| compound | space group | system | functional | average volume per atom [A^3/atom] |
|---|---|---|---|---|
| Ti8SiGeC4S2 | Imm2 | at 16 GPa | PET-MAD-S 1.6 (machine-learned potential) | 11.7 |
| ZnSiAs2 | Pna21 | - | DFT-r2SCAN | 21.5 |
| NaCaSbCl6 | P312 | - | PET-OMat-S (machine-learned potential) | 29.4 |
| BaLaPt | P4/nmm | - | DFT (LDA) | 31.9 |